Computed values

| crystal | symmetry | case | theory | remark | minimum stable charge q_min [e] |
|---|---|---|---|---|---|
| 4H-carborundum | P6_3mc | Mo_i | r²SCAN with HSE06 band edges | a lower state may be missing | 0.00 |